First-principles data

MS-PBEl gives MnCo2Ge in Fm-3m (ε_biax = +1.5% in the (001) plane) a net magnetization of 1.3 μB per atom. Experiment gives unstrained MnCo2Ge (Fm-3m) a saturation moment per atom of 1.33 μB (bulk).